We ran r2SCAN-D4/SMD//B3LYP-D4 on the aqueous cleavage of the Si-N bond of Si(OPO(OH)2)(OH)2-NHSiH3 (a cluster model of nitride in phosphoric acid) by H3PO4 with H3O⁺ (explicit solvation by 3 extra waters, 1 molar etchant in preassociated form, associative channel) (remark: this method missed its lab check) and found that its Gibbs free energy of association of the separated reactants into the reactant complex at 25 °C is -10.8 kJ/mol, its Gibbs free energy of the first transition state (Si-O bond formation and H transfer) relative to the separated reactants at 25 °C is 3.5 kJ/mol, its Gibbs free energy of the intermediate (adduct) relative to the separated reactants at 25 °C is -24.3 kJ/mol, its Gibbs free energy change ΔG on going from the separated reactants to the second TS (Si–N scission) at 25 °C is 1.2 kJ/mol and its product-complex free energy at 25 °C, referenced to the free reactants is -82.0 kJ/mol.
When Si–N bond cleavage by F⁻ in the silicon nitride cluster model Si(OH)3-NHSi(NH2)3 in aqueous solution (with 3 extra explicit water molecules and 1 M etchant, via an associative route) is calculated with ωB97M-V/SMD//B3LYP-D4 (remark: this method missed its lab check), the Gibbs free energy of association of the separated reactants into the reactant complex at 25 °C is 17.0 kJ/mol, the Gibbs free energy of the first transition state (Si-F bond formation) relative to the separated reactants at 25 °C is 46.7 kJ/mol, the G_rel of the 1st intermediate (adduct, T = 25 °C, referenced to separated reactants) is 37.1 kJ/mol, the G(TS2, 2 H transfers) − G(separated reactants) at 25 °C is 72.2 kJ/mol, the G(INT2, adduct) − G(separated reactants) at 25 °C is 44.9 kJ/mol and the ΔG(separated reactants → Si-N cleavage TS3) at 25 °C is 53.2 kJ/mol.
We ran ωB97M-V/SMD//B3LYP-D4 on the aqueous reaction in which F⁻ breaks the Ge-Ge bond of the Ge model cluster GeH2(GeH3)-GeH3 (1 further explicit water, etchant at 1 mol/L, direct path with no adduct) (remark: this method missed its lab check; with so few waters the separated reactants lie too high, so the etchant seems too reactive) and found that its Gibbs free energy of association of the separated reactants into the reactant complex at 25 °C is 24.2 kJ/mol, its relative free energy of the post-cleavage intermediate carrying a new group on its center (25 °C, sum of isolated reactants set to zero) is 97.8 kJ/mol, its ΔG(TS2, Ge–O formation + H transfer) vs. separated reactants at 25 °C is 123.1 kJ/mol and its product-complex free energy at 25 °C, referenced to the free reactants is 46.4 kJ/mol.
When the H2O2-driven aqueous oxidation of the Si-C bond of the cluster Si(OH)2F-CH2SiH3, modelling SiC or SiCO (1 M etchant, +3 explicit H2O, multi-step oxidation) is calculated with ωB97M-V/C-PCM//B3LYP-D4 (remark: this method missed its lab check), the Gibbs free energy of association of the separated reactants into the reactant complex at 25 °C is 21.5 kJ/mol, the Gibbs free energy of the intermediate (adduct) relative to the separated reactants at 25 °C is 70.9 kJ/mol and the product-complex free energy at 25 °C, referenced to the free reactants is -295.5 kJ/mol.
When the reaction of aqueous OH⁻ and N(CH3)4⁺ with Si(SiH3)(OH)2-H that breaks its Si-H bond (a cluster representing silicon) (explicit solvation by 3 extra waters, 1 molar etchant in preassociated form, associative channel) is calculated with ωB97M-V/SMD//B3LYP-D4 (remark: this method missed its lab check), the Gibbs free energy of association of the separated reactants into the reactant complex at 25 °C is -15.9 kJ/mol, the Gibbs free energy of the intermediate (adduct) relative to the separated reactants at 25 °C is 3.7 kJ/mol, the ΔG_TS2 (Si-H breaking + H transfer, T = 25 °C, relative to the free reactants) is 26.1 kJ/mol and the product-complex free energy at 25 °C, referenced to the free reactants is -109.5 kJ/mol.
When Si–Si bond scission in SiH3-SiH3 (Si cluster model) by aqueous HF2⁻ (no additional explicit H2O molecules, 1 mol/L etchant, associative route) is calculated with LC-ωPBE-D3(BJ)/SMD//B3LYP-D4 (remark: this method missed its lab check; with so few waters the separated reactants lie too high, so the etchant seems too reactive), the Gibbs free energy of association of the separated reactants into the reactant complex at 25 °C is 28.0 kJ/mol, the Gibbs free energy of the first transition state (Si-F bond formation) relative to the separated reactants at 25 °C is 80.2 kJ/mol, the Gibbs free energy of the intermediate (adduct) relative to the separated reactants at 25 °C is 59.8 kJ/mol, the Gibbs energy ΔG of the second TS (silicon–silicon bond cleavage and hydrogen transfer) relative to the separate reactants at 25 °C is 88.3 kJ/mol and the product-complex free energy at 25 °C, referenced to the free reactants is -73.4 kJ/mol.
When aqueous Ga-N scission with HCl as the etching species (GaCl2(H2O)-NHGa(OH)2(H2O) cluster for GaN) (3 additional explicit water molecules, 1 M preassociated etchant, incoming ligand binds to the metal first) is calculated with ωB97M-V/C-PCM//B3LYP-D4 (remark: this method missed its lab check; includes the metal's uptake of water; the metal may hold too few waters; forms with a further bridge, which can be much lower, were left out), the Gibbs free energy of association of the separated reactants into the reactant complex at 25 °C is -22.7 kJ/mol, the Gibbs free energy of the first transition state (Ga-Cl bond formation) relative to the separated reactants at 25 °C is -11.2 kJ/mol, the relative free energy of the pre-cleavage intermediate carrying a new non-aqua ligand on the metal (25 °C, sum of isolated reactants set to zero) is -42.5 kJ/mol, the Gibbs free energy change ΔG on going from the separated reactants to the second TS (Ga–N scission) at 25 °C is 18.5 kJ/mol and the product-complex free energy at 25 °C, referenced to the free reactants is -64.4 kJ/mol.
We ran ωB97M-V/SMD//B3LYP-D4 on the aqueous cleavage of the Ge-Ge bond of Ge(OGeH3)2(GeH3)-GeH3 (a cluster model of germanium under its native oxide) by water (associative pathway in pure water, 3 extra explicit H2O) (remark: this method missed its lab check) and found that its Gibbs free energy of association of the separated reactants into the reactant complex at 25 °C is 12.5 kJ/mol, its G_rel of the 1st intermediate (adduct, T = 25 °C, referenced to separated reactants) is 102.6 kJ/mol, its G_rel of the second TS (Ge–Ge bond rupture, 25 °C, zero at the isolated reactants) is 138.5 kJ/mol, its Gibbs free energy of the second intermediate (bond cleaved, new group on the central atom) relative to the separated reactants at 25 °C is 127.1 kJ/mol and its product-complex free energy at 25 °C, referenced to the free reactants is -2.4 kJ/mol.
When OH⁻ attack on Si(OH)3-F in water leading to Si–F cleavage (no additional explicit H2O molecules, 1 mol/L etchant, associative route) is calculated with DLPNO-CCSD(T)/CBS//B3LYP-D4 plus ωB97M-V/SMD solvation (remark: this method missed its lab check; with so few waters the separated reactants lie too high, so the etchant seems too reactive), the Gibbs free energy of association of the separated reactants into the reactant complex at 25 °C is -67.4 kJ/mol, the Gibbs free energy of the first transition state (Si-O bond formation and H transfer) relative to the separated reactants at 25 °C is -8.2 kJ/mol, the Gibbs free energy of the intermediate (adduct) relative to the separated reactants at 25 °C is -71.0 kJ/mol, the Gibbs free energy change ΔG on going from the separated reactants to the second TS (Si–F scission) at 25 °C is -43.0 kJ/mol and the product-complex free energy at 25 °C, referenced to the free reactants is -58.6 kJ/mol.
When the aqueous cleavage of the Si-H bond of Si(SiH3)F2-H (a cluster model of silicon) by HF2⁻ with NH4⁺ (3 further explicit waters, etchant at 1 mol/L, its parts already together, associative path) is calculated with PBE0-D3(BJ)/SMD//B3LYP-D4 (remark: this method missed its lab check), the Gibbs free energy of association of the separated reactants into the reactant complex at 25 °C is 28.4 kJ/mol, the G_rel of the 1st intermediate (adduct, T = 25 °C, referenced to separated reactants) is -3.4 kJ/mol, the ΔG(TS2, Si–F formation + H transfer) vs. separated reactants at 25 °C is 36.6 kJ/mol, the G(INT2, adduct) − G(separated reactants) at 25 °C is 34.0 kJ/mol, the G(TS3) − G(separated reactants), Si–H breaks, H transfers, 25 °C is 34.5 kJ/mol and the product-complex free energy at 25 °C, referenced to the free reactants is -102.6 kJ/mol.
When the In–O cleavage reaction In(OH)2(H2O)–OSi(OH)3 + HF + H3O⁺ in water (indium silicate cluster model) (3 additional explicit water molecules, 1 M preassociated etchant, incoming ligand binds to the metal first) is calculated with r2SCAN-D4/SMD//B3LYP-D4 (remark: this method missed its lab check; includes the metal's uptake of water; the metal may hold too few waters; forms with a further bridge, which can be much lower, were left out), the Gibbs free energy of association of the separated reactants into the reactant complex at 25 °C is -100.6 kJ/mol, the Gibbs free energy of the first transition state (In-F bond formation) relative to the separated reactants at 25 °C is -78.9 kJ/mol, the Gibbs free energy of the first intermediate (bond intact, new non-water ligand on the metal) relative to the separated reactants at 25 °C is -107.9 kJ/mol, the G(TS2, 2 H transfers) − G(separated reactants) at 25 °C is -93.1 kJ/mol, the Gibbs free energy of the second intermediate (bond intact, new non-water ligand on the metal) relative to the separated reactants at 25 °C is -89.6 kJ/mol and the ΔG(separated reactants → In-O cleavage TS3) at 25 °C is -66.5 kJ/mol.
We ran r2SCAN-D4/SMD//B3LYP-D4 on the aqueous cleavage of the Si-N bond of Si(OSi(OH)3)(OH)2-NHSiH3 (a cluster model of nitride with silica on it) by HF with HCl (explicit solvation by 3 extra waters, 1 molar etchant in preassociated form, associative channel) (remark: this method missed its lab check) and found that its Gibbs free energy of association of the separated reactants into the reactant complex at 25 °C is -5.0 kJ/mol, its Gibbs free energy of the first transition state (Si-F bond formation and H transfer) relative to the separated reactants at 25 °C is 9.8 kJ/mol, its Gibbs free energy of the intermediate (adduct) relative to the separated reactants at 25 °C is -32.6 kJ/mol, its Gibbs free energy change ΔG on going from the separated reactants to the second TS (Si–N scission) at 25 °C is -10.3 kJ/mol and its product-complex free energy at 25 °C, referenced to the free reactants is -77.3 kJ/mol.
When the aqueous cleavage of the Sn-O bond of Sn(CH3)(OH)2-OSn(OH)2CH3 (a cluster model of a tin-oxo resist) by H2O2 (keeping its O-O bond) (3 further explicit waters, etchant at 1 mol/L, a path on which the metal first binds the new group) is calculated with PBE0-D3(BJ)/SMD//B3LYP-D4 (remark: this method missed its lab check; includes the metal's uptake of water; the metal may hold too few waters; forms with a further bridge, which can be much lower, were left out), the Gibbs free energy of association of the separated reactants into the reactant complex at 25 °C is -9.9 kJ/mol, the Gibbs free energy of the first transition state (Sn-O bond formation) relative to the separated reactants at 25 °C is 10.6 kJ/mol, the Gibbs free energy of the first intermediate (bond intact, new non-water ligand on the metal) relative to the separated reactants at 25 °C is 3.2 kJ/mol, the G_rel of the 2nd TS (H transfer, 25 °C, reference: reactants at infinite separation) is 1.5 kJ/mol, the Gibbs free energy of the second intermediate (bond intact, new non-water ligand on the metal) relative to the separated reactants at 25 °C is -0.3 kJ/mol and the ΔG(separated reactants → Sn-O cleavage TS3) at 25 °C is 9.1 kJ/mol.
We ran PBE0-D3(BJ)/SMD//B3LYP-D4 on H3O⁺-mediated Si–C bond hydrolysis in Si(CH3)(OH)2–CH3 (low-k SiCOH cluster model) in aqueous solution (3 more waters included explicitly, 1 mol dm⁻³ etchant, proceeds dissociatively) (remark: this method missed its lab check; probably too high, as the hydronium must stay beside the bond) and found that its Gibbs free energy of association of the separated reactants into the reactant complex at 25 °C is 22.3 kJ/mol, its Gibbs energy of the first transition state relative to the separated reactants (Si-C breaks and H transfer, 25 °C) is 153.0 kJ/mol, its ΔG(separated reactants → intermediate) for bond cleavage without replacement at 25 °C is 106.6 kJ/mol and its product-complex free energy at 25 °C, referenced to the free reactants is -50.1 kJ/mol.
When Si-O scission by OH⁻(aq) in Si(OH)3-OSi(CH3)3 (silylated oxide/low-k cluster model) (with 3 extra explicit water molecules and 1 M etchant, via an associative route) is calculated with PBE0-D3(BJ)/SMD//B3LYP-D4 (remark: this method missed its lab check), the Gibbs free energy of association of the separated reactants into the reactant complex at 25 °C is -11.2 kJ/mol, the Gibbs free energy of the first transition state (Si-O bond formation) relative to the separated reactants at 25 °C is 47.8 kJ/mol, the Gibbs free energy of the intermediate (adduct) relative to the separated reactants at 25 °C is 33.2 kJ/mol, the Gibbs free energy change ΔG on going from the separated reactants to the second TS (Si–O scission) at 25 °C is 46.5 kJ/mol and the product-complex free energy at 25 °C, referenced to the free reactants is 1.0 kJ/mol.
When aqueous Al-P scission with H3PO4 as the etching species (AlCl2(H2O)-PH2 cluster for AlP) (3 additional explicit water molecules, 1 M etchant, pathway in which the metal first binds the incoming group) is calculated with ωB97M-V/SMD//B3LYP-D4 (remark: this method missed its lab check; includes the metal's uptake of water; the metal may hold too few waters), the Gibbs free energy of association of the separated reactants into the reactant complex at 25 °C is 1.4 kJ/mol, the G_rel of the first TS (H transfer) at 25 °C, referenced to the free reactants is 6.4 kJ/mol, the G_rel(INT1), separated-reactant reference, intact bond and no new group other than water on the metal, 25 °C is -76.9 kJ/mol, the Gibbs free energy of the second intermediate (bond intact, new non-water ligand on the metal) relative to the separated reactants at 25 °C is -52.3 kJ/mol, the G(TS3, H transfer) − G(isolated reactants) at 25 °C is -47.7 kJ/mol and the G(INT3) − G(separated reactants) at 25 °C with the bond intact and a new non-water group bound to the metal is -99.7 kJ/mol.
We ran LC-ωPBE-D3(BJ)/SMD//B3LYP-D4 on the aqueous cleavage of the Sn-O bond of Sn(CH3)2(OH)-OSn(OH)2CH3 (a cluster model of a tin-oxo resist) by H3PO4 (3 further explicit waters, etchant at 1 mol/L, a path on which the metal first binds the new group) (remark: this method missed its lab check; includes the metal's uptake of water; the metal may hold too few waters; forms with a further bridge, which can be much lower, were left out) and found that its Gibbs free energy of association of the separated reactants into the reactant complex at 25 °C is -38.2 kJ/mol, its Gibbs energy of the first transition state relative to the separated reactants (Sn-O forms and Sn-O breaks, 25 °C) is -14.9 kJ/mol, its relative free energy of the pre-cleavage intermediate carrying a new non-aqua ligand on the metal (25 °C, sum of isolated reactants set to zero) is -49.3 kJ/mol and its product-complex free energy at 25 °C, referenced to the free reactants is -38.3 kJ/mol.
When Zn–S bond scission in Zn(OH)(H2O)2-SH, a molecular model of ZnS, via acidic hydrolysis with H3O⁺ in water (1 M etchant, +3 explicit H2O, hydrolytic cleavage) is calculated with PBE0-D3(BJ)/SMD//B3LYP-D4 (remark: this method missed its lab check; includes the metal's uptake of water; the metal may hold too few waters), the Gibbs free energy of association of the separated reactants into the reactant complex at 25 °C is -47.8 kJ/mol, the Gibbs free energy of activation for Zn–S bond cleavage at 25 °C relative to the separated reactants is 17.8 kJ/mol and the product-complex free energy at 25 °C, referenced to the free reactants is -0.8 kJ/mol.
When the aqueous oxidation of the Si-As bond of SiH2(OH)-AsH2 (a cluster model of arsenic-doped silicon) by H2O2 with NH3 (3 more explicit waters, c(etchant) = 1 mol/L, etchant preassembled, oxidation in multiple steps) is calculated with LC-ωPBE-D3(BJ)/SMD//B3LYP-D4 (remark: this method missed its lab check), the Gibbs free energy of association of the separated reactants into the reactant complex at 25 °C is 20.6 kJ/mol, the Gibbs free energy of the first transition state (Si-O bond formation and H transfer) relative to the separated reactants at 25 °C is 49.5 kJ/mol, the Gibbs free energy of the intermediate (adduct) relative to the separated reactants at 25 °C is 36.0 kJ/mol, the TS2 free energy at 25 °C referenced to infinitely separated reactants (As-O bond making, Si-As and O-O bond breaking, H transfer) is 76.1 kJ/mol and the product-complex free energy at 25 °C, referenced to the free reactants is -363.5 kJ/mol.
We ran ωB97M-V/SMD//B3LYP-D4 on HF-induced Si–O bond scission in Si(CH3)F2–OSiH3 (low-k OSG cluster model) in water (with 3 extra explicit water molecules and 1 M etchant, via an associative route) (remark: this method missed its lab check) and found that its Gibbs free energy of association of the separated reactants into the reactant complex at 25 °C is 34.0 kJ/mol, its Gibbs energy change at 25 °C on going from the separated reactants to transition state 1 (Si-F formation accompanied by 2 H transfers) is 51.8 kJ/mol, its G_rel of the 1st intermediate (adduct, T = 25 °C, referenced to separated reactants) is 42.1 kJ/mol, its G_rel of the 2nd TS (H transfer, 25 °C, reference: reactants at infinite separation) is 52.0 kJ/mol, its G(INT2, adduct) − G(separated reactants) at 25 °C is 46.4 kJ/mol and its ΔG(separated reactants → Si-O cleavage TS3) at 25 °C is 47.1 kJ/mol.
When In–P bond scission in In(OH)2(H2O)-PH2, a molecular model of InP, via acidic hydrolysis with H3O⁺ in water (1 M etchant, +2 explicit H2O, hydrolytic cleavage) is calculated with LC-ωPBE-D3(BJ)/SMD//B3LYP-D4 (remark: this method missed its lab check; includes the metal's uptake of water; the metal may hold too few waters), the Gibbs free energy of association of the separated reactants into the reactant complex at 25 °C is -43.9 kJ/mol, the Gibbs energy of the first transition state relative to the separated reactants, 3 H transfers, 25 °C is 27.1 kJ/mol, the G(intermediate) − G(separated reactants) at 25 °C (bond intact, no new metal-bound group other than water) is -23.0 kJ/mol, the Gibbs free energy change ΔG on going from the separated reactants to the second TS (In–P scission) at 25 °C is -3.3 kJ/mol and the product-complex free energy at 25 °C, referenced to the free reactants is -21.5 kJ/mol.
When Si–C bond oxidation by H2O2 in aqueous solution for the Si(OSiH3)2(OH)-CH3 cluster model of low-k organosilicate glass (1 M etchant, +3 explicit H2O, multi-step oxidation) is calculated with ωB97M-V/SMD//B3LYP-D4 (remark: this method missed its lab check), the Gibbs free energy of association of the separated reactants into the reactant complex at 25 °C is 27.2 kJ/mol, the Gibbs free energy of the intermediate (adduct) relative to the separated reactants at 25 °C is 108.7 kJ/mol and the product-complex free energy at 25 °C, referenced to the free reactants is -305.5 kJ/mol.
We ran LC-ωPBE-D3(BJ)/SMD//B3LYP-D4 on the aqueous Hf(OH)3-OHf(OH)3 + F⁻ reaction (Hf–O cleavage, HfO2 cluster model) (3 additional explicit water molecules, 1 M etchant, pathway in which the metal first binds the incoming group) (remark: this method missed its lab check; includes the metal's uptake of water; the metal may hold too few waters; forms with a further bridge, which can be much lower, were left out) and found that its Gibbs free energy of association of the separated reactants into the reactant complex at 25 °C is -61.6 kJ/mol, its Gibbs free energy of the first transition state (Hf-F bond formation) relative to the separated reactants at 25 °C is -55.0 kJ/mol, its relative free energy of the pre-cleavage intermediate carrying a new non-aqua ligand on the metal (25 °C, sum of isolated reactants set to zero) is -127.9 kJ/mol, its Gibbs free energy change ΔG on going from the separated reactants to the second TS (Hf–O scission) at 25 °C is -68.4 kJ/mol and its product-complex free energy at 25 °C, referenced to the free reactants is -75.0 kJ/mol.
When the aqueous oxidation of the Si-H bond of SiH2(NH2)-H (a cluster model of hydrogen-rich nitride or polysilazane) by peracetic acid (1 M etchant, +3 explicit H2O, multi-step oxidation) is calculated with ωB97M-V/C-PCM//B3LYP-D4 (remark: this method missed its lab check), the Gibbs free energy of association of the separated reactants into the reactant complex at 25 °C is 28.5 kJ/mol, the Gibbs free energy of the intermediate (adduct) relative to the separated reactants at 25 °C is -19.8 kJ/mol, the free energy of the second transition state (formation of the H-O bond with cleavage of the Si-H and O-O bonds) with respect to the isolated reactants at 25 °C is 51.1 kJ/mol and the product-complex free energy at 25 °C, referenced to the free reactants is -452.8 kJ/mol.
When the aqueous cleavage of the Si-H bond of Si(OSiH3)(SiH3)2-H (a cluster model of silicon's native oxide) by acid hydrolysis with H3O⁺ (3 further explicit waters, etchant at 1 mol/L, direct path with no adduct) is calculated with r2SCAN-D4/SMD//B3LYP-D4 (remark: this method missed its lab check; probably too high, as the hydronium must stay beside the bond), the Gibbs free energy of association of the separated reactants into the reactant complex at 25 °C is 40.1 kJ/mol and the product-complex free energy at 25 °C, referenced to the free reactants is -27.9 kJ/mol.
We ran r2SCAN-D4/SMD//B3LYP-D4 on the aqueous cleavage of the Si-O bond of Si(OH)2F-OSiH3 (a cluster model of SiO2) by water (1 further explicit water, in pure water, associative path) (remark: this method missed its lab check) and found that its Gibbs free energy of association of the separated reactants into the reactant complex at 25 °C is 2.5 kJ/mol, its Gibbs free energy of the first transition state (Si-O bond formation) relative to the separated reactants at 25 °C is 37.2 kJ/mol, its G_rel of the 1st intermediate (adduct, T = 25 °C, referenced to separated reactants) is 33.0 kJ/mol, its G(TS2, 2 H transfers) − G(separated reactants) at 25 °C is 69.3 kJ/mol and its product-complex free energy at 25 °C, referenced to the free reactants is 19.4 kJ/mol.
When the Si-N bond-breaking reaction in wet etching of silicon nitride by aqueous H3PO4 plus H3O⁺ (cluster model Si(OH)F2-NHSiH3) (explicit solvation by 3 extra waters, 1 molar etchant in preassociated form, associative channel) is calculated with r2SCAN-D4/SMD//B3LYP-D4 (remark: this method missed its lab check), the Gibbs free energy of association of the separated reactants into the reactant complex at 25 °C is 26.3 kJ/mol, the Gibbs free energy of the first transition state (Si-O bond formation) relative to the separated reactants at 25 °C is 51.4 kJ/mol, the G_rel of the 1st intermediate (adduct, T = 25 °C, referenced to separated reactants) is 31.3 kJ/mol, the G_rel of the 2nd TS (H transfer, 25 °C, reference: reactants at infinite separation) is 37.6 kJ/mol, the G(INT2, adduct) − G(separated reactants) at 25 °C is -1.9 kJ/mol and the product-complex free energy at 25 °C, referenced to the free reactants is -40.6 kJ/mol.
We ran r2SCAN-D4/SMD//B3LYP-D4 on the wet-etch step in which aqueous OH⁻ breaks the Sn-O bond of the SnO cluster model Sn(OH)-OSnOH (1 M etchant, +3 explicit H2O, hydrolytic cleavage) (remark: this method missed its lab check; includes the metal's uptake of water; the metal may hold too few waters; forms with a further bridge, which can be much lower, were left out) and found that its Gibbs free energy of association of the separated reactants into the reactant complex at 25 °C is -108.2 kJ/mol and its product-complex free energy at 25 °C, referenced to the free reactants is -93.0 kJ/mol.
When the aqueous reaction of OH⁻ and N(CH3)4⁺ with Si(NHSiH3)(OH)2-NHSiH3 (a model cluster for Si3N4) that breaks the Si–N bond (explicit solvation by 3 extra waters, 1 molar etchant in preassociated form, associative channel) is calculated with LC-ωPBE-D3(BJ)/SMD//B3LYP-D4 (remark: this method missed its lab check), the Gibbs free energy of association of the separated reactants into the reactant complex at 25 °C is -17.6 kJ/mol, the Gibbs free energy of the first transition state (Si-O bond formation) relative to the separated reactants at 25 °C is 40.4 kJ/mol, the G_rel of the 1st intermediate (adduct, T = 25 °C, referenced to separated reactants) is 12.1 kJ/mol, the G_rel of the 2nd TS (H transfer, 25 °C, reference: reactants at infinite separation) is 40.6 kJ/mol, the G(INT2, adduct) − G(separated reactants) at 25 °C is 35.2 kJ/mol and the product-complex free energy at 25 °C, referenced to the free reactants is -32.8 kJ/mol.
When hydrated F⁻ cleaving the Si-Si bond of SiH3-SiH3, a cluster model of silicon (with 4 extra explicit water molecules and 1 M etchant, via an associative route) is calculated with ωB97M-V/C-PCM//B3LYP-D4 (remark: this method missed its lab check), the Gibbs free energy of association of the separated reactants into the reactant complex at 25 °C is 33.5 kJ/mol, the Gibbs free energy of the first transition state (Si-F bond formation) relative to the separated reactants at 25 °C is 59.9 kJ/mol, the G_rel of the 1st intermediate (adduct, T = 25 °C, referenced to separated reactants) is 49.2 kJ/mol, the Gibbs free energy of the second intermediate (bond cleaved, new group on the central atom) relative to the separated reactants at 25 °C is 71.6 kJ/mol, the Gibbs free energy of intermediate 3 (bond cleaved, new group on the central atom) relative to the separated reactants at 25 °C is 68.4 kJ/mol and the ΔG_TS4 relative to the sum of the isolated reactants (H transfer, T = 25 °C) is 67.8 kJ/mol.
When Si-Ge bond oxidation in an aqueous medium with HO2⁻ as the oxidant (SiGe represented by a Si(OH)F2-GeH3 cluster) (1 M etchant, +3 explicit H2O, multi-step oxidation) is calculated with PBE0-D3(BJ)/SMD//B3LYP-D4 (remark: this method missed its lab check), the Gibbs free energy of association of the separated reactants into the reactant complex at 25 °C is -35.1 kJ/mol, the Gibbs free energy of the intermediate (adduct) relative to the separated reactants at 25 °C is -36.9 kJ/mol, the TS2 free energy at 25 °C referenced to infinitely separated reactants (Ge-O bond making, Si-Ge and O-O bond breaking, H transfer) is -21.6 kJ/mol and the product-complex free energy at 25 °C, referenced to the free reactants is -484.5 kJ/mol.
We ran ωB97M-V/C-PCM//B3LYP-D4 on the aqueous cleavage of the Ge-Si bond of Ge(OH)F2-SiH3 (a cluster model of SiGe) by HF (3 further explicit waters, etchant at 1 mol/L, associative path) (remark: this method missed its lab check) and found that its Gibbs free energy of association of the separated reactants into the reactant complex at 25 °C is 26.6 kJ/mol, its Gibbs free energy of the intermediate (adduct) relative to the separated reactants at 25 °C is 24.0 kJ/mol, its ΔG_TS2 (Ge-Si breaking + H transfer, T = 25 °C, relative to the free reactants) is 194.5 kJ/mol and its product-complex free energy at 25 °C, referenced to the free reactants is 14.6 kJ/mol.